formula & symmetry & functional & calculated E$_{gap}$ [eV] & observed \\
\hline
Ti$_{6}$O$_{7}$ & P$\bar{1}$ & HSE06 hybrid DFT & 0.00 & - \\
Ag3CdCl6 & P21/c & HSE06 hybrid DFT & 0.00 & - \\
tridymite-type AlPO$_{4}$ & P6$_{3}$mc & HSE06 hybrid DFT & 7.13 & AlPO4 (phase not stated): optical gap 8.1 eV \\
Ca2AgSb & Fm-3m & r²SCAN+rVV10 & 0.00 & - \\
LaCeO$_{2}$Se & P3m1 & HSE06 hybrid DFT & 2.64 & - \\
CaInP & Pnma & r²SCAN+rVV10 & 0.30 & - \\
NaScTe4 & P4/nbm & HSE06 hybrid DFT & 0.33 & - \\
Cs2SrMgI6 & Fm-3m & HSE06 hybrid DFT & 4.01 & - \\
ordered Rb0.5K1.5MoO4 & P-3m1 & r2SCAN meta-GGA & 5.02 & - \\
Sr2MgTe3 & Pnma & HSE06 hybrid DFT & 2.43 & - \\
half-Heusler TiIrAs & - & HSE06 hybrid DFT & 1.55 & - \\
ThZn2 & P6/mmm & r2SCAN meta-GGA & 0.00 & - \\
K2AgNpCl8 & P2/m & r²SCAN+rVV10 & 0.28 & - \\
C26H20B2Cl2N4O4 & P-1 & HSE06 hybrid DFT & 1.89 & - \\
Tl2Ni(CN)4 & P21/c & HSE06 hybrid DFT & 3.34 & - \\
Cs$_{2}$K$_{3}$NaBr$_{6}$ & C2/m & HSE06 hybrid DFT & 5.40 & - \\
CrFe$_{3}$ & Fm$\bar{3}$m & r2SCAN meta-GGA & 0.00 & - \\
SrCuScTeS2 & Cmcm & HSE06 hybrid DFT & 1.00 & - \\
BaCe$_{2}$NiS$_{5}$ & I4/mcm & HSE06 hybrid DFT & 2.13 & - \\
Sc3Mg2Cu & P4/mmm & r2SCAN meta-GGA & 0.00 & - \\
Mn$_{2}$TiS$_{4}$ & Imma & HSE06 hybrid DFT & 0.00 & - \\
Zn$_{16}$Al$_{13}$ & I$\bar{4}$3m & r2SCAN meta-GGA & 0.00 & - \\
Y$_{4}$Pt$_{3}$Zn & Pmm2 & r2SCAN meta-GGA & 0.00 & - \\
C14H12Br2O2 & P-1 & HSE06 hybrid DFT & 3.31 & - \\
LaZnGeF & P4/nmm & HSE06 hybrid DFT & 0.00 & - \\
Sr$_{12}$MgAg$_{6}$ & Im$\bar{3}$ & r2SCAN meta-GGA & 0.00 & - \\
MnAs2S4 & C2/m & r²SCAN+rVV10 & 0.89 & - \\
Ba$_{4}$SbP$_{2}$ & I$\bar{4}$2d & r²SCAN+rVV10 & 0.00 & - \\
BaB$_{2}$C$_{2}$ & I4/mcm & HSE06 hybrid DFT & 0.41 & - \\
Ti3Cu2Au2 & I4/mmm & r2SCAN meta-GGA & 0.00 & - \\
Tl$_{2}$PuGeTe$_{4}$ & P2/m & HSE06 hybrid DFT & 0.00 & - \\
SrPd4Au2 & I4/mmm & HSE06 hybrid DFT & 0.00 & - \\